formula & symmetry & case & method & remark & result \\
\hline
amorphous SiO$_2$ with 4.1 OH per 100 Å² of surface & - & MoCl5 adsorbed on a full inhibitor layer of (tert-butyl)(dimethylamino)dimethylsilane (bound by SiMe2(tBu)(NMe2) + H* → SiC6H15* + C2H7N; 2.1 per nm²), 1.45 nm² cell & rev-vdW-DF2//r2SCAN+rVV10 & not checked against measurements; one patch of a glass that a learned potential made; the slab has a lower form & E$_{ads}$ of the molecule (negative = bound) -0.65 eV \\
indium zinc oxide (amorphous, 1 In per 3 Zn) & - & O atom (of a hydroxyl; neighbours Zn at 1.94 Å (which has 4 O), Zn at 2.07 Å (4 O), In at 2.38 Å (6 O); H at 0.973 Å; 0.97 Å from the defect) at interstitial H (charge -1; as a hydroxyl; nearest metals In at 2.4 Å, Zn at 2.5 Å, Zn at 2.6 Å, Zn at 2.8 Å and Zn at 2.9 Å) & HSE06 ΔSCF on r2SCAN geometries & a learned potential made the glass; it may ionize in a larger cell; metals trap two of the electrons, and in HSE06 such forms are almost never as stable as charge +1; includes a lasting rearrangement of the glass; without the cell's charged background, about 0.2 eV higher per unit of positive charge & O 1s BE shift vs. mean O BE of the defect-free film 1.30 eV \\
clean (111) surface of copper & - & reaction Ru(EtCp)2 → Ru(EtCp)* + EtCp* (Ru(EtCp)2 = bis(ethylcyclopentadienyl)ruthenium) at a full inhibitor layer of trichloro(propyl)silane (bound by Si(nPr)Cl3 → SiC3H7Cl2* + Cl*; 2.0 per nm²), less one molecule per cell,, 1.48 nm² cell, gas at 10 Pa & transition-state theory on optB88-vdW//r2SCAN+rVV10 & not checked against measurements; an unconfirmed saddle; the inhibitors move aside, over an unknown barrier; the product can fall back, so it assumes a further step that takes 1 s; with estimated vibrations & log10 of the site-normalized net reaction rate in s⁻¹ at 150 °C, with competing channels neglected -7.8; log10 of the site-normalized net reaction rate in s⁻¹ at 250 °C, with competing channels neglected -7.8; log10 of the site-normalized net reaction rate in s⁻¹ at 350 °C, with competing channels neglected -8.6 \\
W-on-Ga substitutional defect near the amorphous Al$_2$O$_3$/amorphous InGaZnO$_4$ heterointerface & - & 2.4 Å into the amorphous InGaZnO4 from interface 1 & HSE06 & one site in one model; one charge is only metastable; the glass itself may hold the carrier; this method missed its lab check & thermodynamic charge-state transition energy (+3/+2) measured from the valence band top of amorphous InGaZnO$_4$ 2.86 eV \\
free-standing (112) slab of tetragonal (P42/nmc) HfO$_2$ with 8 cation layers & - & indexed on a 3.6 × 3.6 × 5.2 Å cell, with 1 HCl taken up on each face per 36 Å² cell & r2SCAN on r2SCAN+rVV10 geometries & not checked against measurements; it may have no barrier to the lower form; sensitive to the arrangement of H; only metastable & absolute value of the vacuum-level discontinuity across the film 0.01 eV \\
O vacancy near the interface of HfO$_2$/SiO$_2$ on Si(001) & - & 3.5 Å into the amorphous HfO2 from interface 2, the first interface of SiO2 with HfO2, at a site bonded to 3 Hf & HSE06 & one site in one model; this method missed its lab check & isotropic hyperfine coupling constant A$_{iso}$ of the 177Hf nucleus with the most spin density, charge state +1 126.3 MHz \\
SiH$_3$-H oxidation at the Si-H bond (oxidant: HO$_2$⁻, solvent: water) & - & 3 further explicit waters, etchant at 1 mol/L, multistep oxidation & ωB97M-V/SMD//B3LYP-D4 & this method missed its lab check; the change with temperature is unreliable & Gibbs free energy barrier at 80 °C (largest rise from the reactants or any preceding minimum) 90.0 kJ mol⁻¹; log10 of the pseudo-first-order Eyring rate constant per bond in s⁻¹ at 80 °C and 1 mol/L etchant -0.4 \\
dicobalt hexacarbonyl tert-butylacetylene adsorbed on W(110), with half a layer of O in threefold hollows (2×1) & - & coverage 0.59 per nm², intact & r2SCAN+rVV10 & a bond of the surface opens & shortest bond from adsorbate Co to surface W 2.65 Å; shortest bond from adsorbate C to surface W 2.11 Å; shortest bond from adsorbate O to surface W 2.15 Å; largest adsorption-induced change in C-O bond length 0.126 Å; largest adsorption-induced change in Co-C bond length 0.094 Å; largest change in Co-Co bond length on adsorption 0.072 Å \\
the reaction MoO(CH2CHCH2)* → Mo(CH2CHCH2)* + O* on Mo(110) & - & - & r2SCAN+rVV10//rev-vdW-DF2 & this method puts whole depositions too far uphill & energy change of the surface reaction, each species adsorbed on its own 0.11 eV \\
cubic Ge & Fd$\bar{3}$m & interstitial nitrogen atom at a 30° Shockley partial dislocation, Burgers vector 1/6⟨112⟩, line along ⟨110⟩, glide plane (111), core structure: glide set, with its core atoms paired along the line, one defect per 16.1 Å of line & r²SCAN & not checked against measurements & ε(+1/-1) − E$_{VBM}$ in the bulk 0.11 eV \\
gallium zinc oxide (amorphous, 1 Ga per 5 Zn) & - & Zn atom (bonded to 4 O; 3.77 Å from the defect) (the higher in coupling of 2 such) at an O vacancy (charge 0; the missing O was bonded to 4 Zn; nearest metals Zn at 1.6 Å, Zn at 1.7 Å, Zn at 1.7 Å, Zn at 1.9 Å and Zn at 3.7 Å) & HSE06 on r2SCAN geometries & such values missed their lab check; a learned potential made the glass; the sign means little, as η is near 1 & ⁶⁷Zn quadrupole coupling C_Q (eQV_zz/h) -26.1 MHz \\
the aqueous reaction H2O + Ge(OH)3(NHGeH3) → GeH3(NH2) + Ge(OH)4 & - & undissociated molecules at 1 mol/L in pure water, no explicit solvent & r2SCAN-D4/SMD//B3LYP-D4 & checked against only a few measurements & ΔG of reaction (25 °C) -19.2 kJ mol⁻¹ \\
W(CH$_2$)(CH$_3$) adspecies on the Si termination of tetragonal WSi$_2$(112) & - & - & rev-vdW-DF2 & - & shortest W–Si bond length between adsorbate and surface 2.53 Å; shortest bond between an W atom of the adsorbate and an W atom of the surface 3.16 Å; shortest C–Si bond length between adsorbate and surface 1.87 Å; W–C bond distance in the adsorbate 2.13 Å; maximum C-H bond length within the adsorbate 1.11 Å \\
alpha-PdBi$_2$ & - & r2SCAN structure, axes b < c < a & PBEsol & - & average Fermi velocity 7.77 ×10⁵ m/s \\
single interstitial Rh atom in a-Al$_2$O$_3$ & - & charge +3, Fermi level at mid-gap, mean over cells' lowest sites & PBEsol on r2SCAN geometries & not checked against measurements; a learned potential made the glass & insertion energy relative to bulk Rh 5.02 eV; E$_{sol}$ vs. isolated Rh atom -1.65 eV \\
hydroxylated monoclinic ZrO$_2$($\bar{1}$11) facet bearing 4.5 bridging OH groups per square nanometer & - & inhibitor layer of ethanol (bound by EtOH + OH* → C2H5O* + H2O), 1.33 nm² cell & r2SCAN+rVV10 & this method missed its lab check on layers' densities and losses & θ$_{sat}$, until sites run out or further molecules gain over 0.8 eV less than the first 4.5 molecules per nm² \\
the gas-phase silylation MoO2Br2 + SiHCl3 → MoO2(SiCl3)Br + HBr & - & - & transition-state theory with Eckart tunneling on PBE0-D3(BJ)//ωB97X-D3(BJ) & not checked against measurements & log10 of the high-pressure-limit rate constant (cm³ molecule⁻¹ s⁻¹) at 100 °C -36.3; log10 of the high-pressure-limit rate constant (cm³ molecule⁻¹ s⁻¹) at 200 °C -31.7; log10 of the high-pressure-limit rate constant (cm³ molecule⁻¹ s⁻¹) at 300 °C -28.6; log10 of the high-pressure-limit rate constant (cm³ molecule⁻¹ s⁻¹) at 400 °C -26.5 \\
tetragonal (P42/nmc) ZrO$_2$:Sc with Sc at a cation-site fraction of 6.25% and compensating V_O at an O-site fraction of 1.56% & - & clamped to the polar phase's (001) plane at -2% biaxial strain, in its own lowest orientation, one quasi-random Zr30Sc2O63 cell & HSE06 on r2SCAN+rVV10 geometries & the same calculation in r2SCAN+rVV10 missed its lab check & energy relative to the polar o-phase (Pca2_1) film 5.5 meV per formula unit \\
gas-phase dissociation ZrCp(OH)3 → Zr(OH)3 + Cp & - & - & ωB97M-V//ωB97X-D3(BJ) & not checked against measurements & bond dissociation energy (BDE) at 0 K 3.95 eV \\
As dangling bond (backed by three Ga) with added H near the interface of HfO2 on GaAs(110) & - & 0.9 Å into the GaAs from interface 1, the upper (110) face of GaAs against HfO2 & HSE06 & one site in one model & net spin magnetic moment in charge state 0 0.00 Bohr magnetons \\
gas-phase dissociative ionization e⁻ + Li(Me-amd) → Li + Me-amd⁺ (rearranged) + 2 e⁻ & - & Me-amd: N,N'-dimethylacetamidinato & PBE0-D3(BJ)//ωB97X-D3(BJ) & not checked against measurements & 0 K thermochemical threshold energy 11.75 eV \\
tetragonal HfSiO$_4$ & I4$_1$/amd & interstitial hydrogen atom, charge 0, spin 1/2, about C2 symmetry, nucleus: O with 1 Si at 1.64 Å and 2 Hf at 2.12 to 2.29 Å, 1.92 Å from the atom with the most spin, mean of 2 alike & PBEsol on HSE06 geometries & this charge is never the stable one & ¹⁷O isotropic hyperfine coupling constant -46.8 MHz; ¹⁷O axial hyperfine parameter b with A∥ = a + 2b -19.4 MHz; nuclear quadrupole coupling constant of ¹⁷O -2.33 MHz; spin density integrated over the atom's Voronoi cell 0.115 electrons \\
gas-phase abstraction Rh(EtCp)(chd) + H → Rh(cyclo[C(CH2CH2)CHCHCHCH])(chd) + H2 & - & chd: 1,3-cyclohexadiene & transition-state theory with Eckart tunneling on r2SCAN-D4//ωB97X-D3(BJ) & not checked against measurements; the pair may be trapped as a complex & log10 of the high-pressure-limit rate constant (cm³ molecule⁻¹ s⁻¹) at 100 °C -12.2; log10 of the high-pressure-limit rate constant (cm³ molecule⁻¹ s⁻¹) at 200 °C -11.9; log10 of the high-pressure-limit rate constant (cm³ molecule⁻¹ s⁻¹) at 300 °C -11.7; log10 of the high-pressure-limit rate constant (cm³ molecule⁻¹ s⁻¹) at 400 °C -11.5 \\
gaseous CH2SH & - & name: sulfanylmethyl radical & r2SCAN-D4//ωB97X-D3(BJ) & - & adiabatic ionization energy 7.73 eV \\
OH(ads) on θ-phase CuAl$_2$(001), Al termination & - & 1.46 nm² cell & optB88-vdW//rev-vdW-DF2 & not checked against measurements; lies above a mixture of thinner and denser layers in rev-vdW-DF2 & E$_f$ per adsorbate at 2.7 nm⁻² (average, referenced to H$_2$O(g) and H$_2$(g)) -1.60 eV \\
beta-Si$_3$N$_4$ & - & carbon–carbon complex (C$_\text{N}$–C$_\text{N}$), charge -1, spin 1/2, on the N site with 3 Si at a mean 1.73 Å and the N site with 3 Si at a mean 1.73 Å, about C3h symmetry, nucleus: C with 3 Si at 1.78 Å, part of the defect and with the most spin, mean of 2 alike & r2SCAN on HSE06 geometries & this charge is never the stable one; in a test radical the isotropic part was over 25% off the all-electron value & A$_{iso}$(¹³C) 94.1 MHz; dipolar ¹³C hyperfine coupling constant T (A∥ = a$_{iso}$ + 2T) 40.4 MHz \\
Pca2₁ HfO$_2$ with 9.38% Mg on cation sites, compensated by vacancies on 4.69% of O sites & - & stress-free, one quasi-random Hf29Mg3O61 cell & PBEsol & - & one third of the trace of the static dielectric tensor at fixed strain 23.5; static dielectric constant along the long a axis at fixed strain 20.0; static dielectric tensor component ε$_{22}$ at constant strain 24.1; static relative permittivity ε$_r$ along the polar c-axis at constant strain 26.4 \\
indium gallium oxide (amorphous, 3 In per 1 Ga) & - & In atom (bonded to 6 O; 3.32 Å from the defect) at interstitial H (charge +1; as a hydroxyl; nearest metals Ga at 2.4 Å, In at 2.5 Å, Ga at 2.5 Å, In at 2.6 Å and In at 3.3 Å) & LAK on r2SCAN geometries & such values missed their lab check, which had only other elements; a learned potential made the glass; the sign means little, as η is near 1 & QCC C_Q for In-115 139 MHz \\
wurtzite BeO & - & stress-free, space group P63mc & r2SCAN+rVV10 & not checked against measurements; the wurtzite cell's phonons weren't tested & smallest lattice constant 2.691 Å; intermediate lattice parameter 2.691 Å; lattice constant along the longest crystallographic axis 4.370 Å; V$_{cell}$/Z 13.70 Å^3; maximum deviation of the atoms from their ideal crystallographic positions 0.03 Å \\
reaction Ti(Cp)* + H* → Ti* + CpH* on Si-terminated C54-TiSi2(111) & - & - & rev-vdW-DF2 & this method missed its lab check; only an estimate, as no saddle converged & E$_{act}$ vs. separately adsorbed reactants 2.58 eV \\
surface reaction Si$_3$H$_8$_ads + Cl_ads → SiH$_3$SiH$_2$SiH$_2$_ads + HCl_ads on Si-terminated NbSi$_2$(10$\bar{1}$2) & - & - & rev-vdW-DF2 & a lower path, on which other bonds change too, may exist & length of the breaking Si-H bond in the transition state 2.34 Å; transition-state H–Cl distance for the bond being formed 1.60 Å; absolute value of the transition-state imaginary frequency, frozen slab 870 1/cm; q$_{Bader}$(ads) at the TS -0.81 e; ZPVE correction to the forward barrier height -0.06 eV \\
B$_2$H$_6$ bound to hydroxylated bixbyite-phase Y$_2$O$_3$(111), areal density of bridging OH 3.1/nm² & - & coverage 0.52 per nm², reacted: split into BH4 (on Y) and BH2 (on O), 2 B-H bonds opened & rev-vdW-DF2//r2SCAN+rVV10 & not checked against measurements; other products may be lower & adsorption energy of the reacted state relative to the gas-phase molecule (negative if exothermic) -2.27 eV \\